r2SCAN+rVV10 run on unsupported 8-cation-layer Hf0.5Zr0.5O2 (110) slab cleaved from the monoclinic P21/c phase, alternating Hf and Zr planes, 1 × (2 N substituted for 3 O) per 38 Å² cell on each surface (remark: not checked against measurements) finished: bulk-referenced out-of-plane strain between cation planes 1 and 2 (labeled from the higher-vacuum-level side) = -1.3 %, bulk-referenced out-of-plane strain between cation planes 2 and 3 (labeled from the higher-vacuum-level side) = -3.6 %, bulk-referenced out-of-plane strain between cation planes 3 and 4 (labeled from the higher-vacuum-level side) = 3.4 %, bulk-referenced out-of-plane strain between cation planes 4 and 5 (labeled from the higher-vacuum-level side) = -0.7 %, bulk-referenced out-of-plane strain between cation planes 5 and 6 (labeled from the higher-vacuum-level side) = 2.2 %, bulk-referenced out-of-plane strain between cation planes 6 and 7 (labeled from the higher-vacuum-level side) = -2.1 %
r2SCAN+rVV10 run on a free-standing (111) film of 5 cation layers cut from cubic (Fm-3m) HfO2, with 2 H2O taken up on each face per 44 Å² cell (remark: not checked against measurements; the film left that phase as it relaxed, and what it became depends on the search; sensitive to the arrangement of H) finished: bulk-referenced out-of-plane strain between cation planes 1 and 2 (labeled from the higher-vacuum-level side) = 3.9 %, bulk-referenced out-of-plane strain between cation planes 2 and 3 (labeled from the higher-vacuum-level side) = 3.6 %, bulk-referenced out-of-plane strain between cation planes 3 and 4 (labeled from the higher-vacuum-level side) = 4.0 %, bulk-referenced out-of-plane strain between cation planes 4 and 5 (labeled from the higher-vacuum-level side) = 5.5 %
r2SCAN+rVV10 run on a free-standing (01-11) film of 6 cation layers cut from hexagonal (P-3m1) La2O3, indexed on a 3.9 × 3.9 × 6.1 Å cell, 2×1 cell, with 1 × (O replaced by 2 Cl) on each face per 55 Å² cell (remark: not checked against measurements) finished: cation layer 1–2 spacing change vs. bulk (layer 1 at surface, avg. of both sides) = -0.6 %, cation layer 2–3 spacing change vs. bulk (layer 1 at surface, avg. of both sides) = 2.1 %, cation layer 3–4 spacing change vs. bulk (layer 1 at surface, avg. of both sides) = -0.6 %
r2SCAN+rVV10 run on isolated Al2O3(001) slab of 6 cation layers built from the θ phase (C2/m), indices referred to a 11.8 × 2.9 × 5.6 Å cell, in-plane lattice parameters optimized, as-cut areas used, clean surfaces (remark: this method missed its lab check) finished: cation layer 1–2 spacing change vs. bulk (layer 1 at surface, avg. of both sides) = 1.7 %, cation layer 2–3 spacing change vs. bulk (layer 1 at surface, avg. of both sides) = 2.1 %, cation layer 3–4 spacing change vs. bulk (layer 1 at surface, avg. of both sides) = 0.7 %
r2SCAN+rVV10 run on free-standing rock-salt (Fm-3m) GaN(110) slab with 9 cation layers, unpassivated (remark: this method missed its lab check; it may have no barrier to the lower form; only metastable) finished: cation layer 1–2 spacing change vs. bulk (layer 1 at surface, avg. of both sides) = -12.9 %, cation layer 2–3 spacing change vs. bulk (layer 1 at surface, avg. of both sides) = 9.4 %, cation layer 3–4 spacing change vs. bulk (layer 1 at surface, avg. of both sides) = -3.6 %, cation layer 4–5 spacing change vs. bulk (layer 1 at surface, avg. of both sides) = 1.1 %